{"formula": "AgCoPO₄", "sg": "P1̄", "xc": "r2SCAN+U", "m*_DOS (electrons) [m0]": 0.56, "electron effective density of states (Nc) at 300 K [cm^-3]": 1e+19, "E(next same-spin CB) − E(lowest CB) [eV]": 0.70, "mh [m0]": 4.1, "hole density-of-states effective mass [m0]": 4.3, "effective valence band density of states (300 K) [cm^-3]": 2.2e+20}
{"formula": "Ir₂HfSi", "sg": "Cmcm", "xc": "DFT (r2SCAN)", "(ρλ)_max (worst transport axis) [×10⁻¹⁶ Ω m²]": 26.3}
{"formula": "C₂₀H₁₀CoN₁₂", "sg": "P1̄", "xc": "r2SCAN+rVV10", "elastic constant C44 [GPa]": 15.0, "elastic constant C55 [GPa]": 5.1, "elastic constant C66 [GPa]": 5.3, "elastic constant C14 [GPa]": -6.2, "elastic constant C15 [GPa]": -2.0, "elastic constant C16 [GPa]": 1.4}
{"formula": "GdY₂SbO₇", "sg": "Cmcm", "xc": "DFT (r2SCAN)", "separation of the two highest valence bands in the VBM spin channel [eV]": 0.13}
{"formula": "LiBaMg₂AlSi₃O₁₀F₂", "sg": "P1", "xc": "r2SCAN shifted to the HSE06 gap", "long-wavelength refractive index": 1.59, "high-frequency relative permittivity": 2.53, "optical constant n at 589 nm": 1.60, "double refraction at long wavelengths": 0.012, "Δn at 589 nm": 0.013, "Abbe value": 77}
{"formula": "Mg₃Pd₃Sn", "sg": "Cmmm", "xc": "DFT (r2SCAN)", "σ_abs/V for a small spherical nanoparticle in water at λ = 400–700 nm [μm²/μm³]": 31, "σ_abs/V for a small spherical nanoparticle in water at λ = 700–1350 nm [μm²/μm³]": 4.0}
{"formula": "BaLaAsO", "sg": "Pmc2₁", "xc": "r2SCAN+rVV10", "electric field gradient Vzz at Ba [×10²¹ V/m²]": 17.8, "(Vxx − Vyy)/Vzz at the Ba site": 0.65, "abs(CQ) for Ba [MHz]": 102, "highest zero-field quadrupole resonance frequency of the Ba nuclei [MHz]": 54.3, "electric field gradient Vzz at La [×10²¹ V/m²]": -26.0, "(Vxx − Vyy)/Vzz at the La site": 0.13}
{"formula": "hexagonal cerium phosphate", "xc": "hybrid DFT (HSE06)", "calculated bandgap [eV]": 4.71}
{"formula": "CaScHf2N4", "sg": "Imma", "xc": "DFT (r2SCAN)", "3d orbital population per Sc atom (occupied states)": 1.5, "EF-referenced center of mass of the occupied Sc 3d partial DOS [eV]": -3.74, "5d orbital population per Hf atom (occupied states)": 2.1, "EF-referenced center of mass of the occupied Hf 5d partial DOS [eV]": -4.67, "2p orbital population per N atom (occupied states)": 4.3, "EF-referenced center of mass of the occupied N 2p partial DOS [eV]": -4.37}
{"formula": "BaAg₂In₂", "sg": "C2/c", "xc": "DFT (r2SCAN)", "Ba 5d PDOS at EF (states/eV/Ba atom)": 0.62, "Ag 4d PDOS at EF (states/eV/Ag atom)": 0.059, "In 5s PDOS at EF (states/eV/In atom)": 0.088, "In 5p PDOS at EF (states/eV/In atom)": 0.76}
{"formula": "Co₃(SeO₃)₃·H₂O", "sg": "P1̄", "xc": "r2SCAN+U", "3d orbital population per Co atom (occupied states)": 7.2, "centroid of the occupied Co 3d PDOS (E_VBM = 0) [eV]": -2.49, "1s orbital population per H atom (occupied states)": 0.4, "centroid of the occupied H 1s PDOS (E_VBM = 0) [eV]": -7.77, "4p orbital population per Se atom (occupied states)": 2.1, "centroid of the occupied Se 4p PDOS (E_VBM = 0) [eV]": -5.35}
{"formula": "Sc₄IrBi₂", "sg": "I4/mcm", "xc": "DFT (r2SCAN)", "E_form [eV atom⁻¹]": -0.86}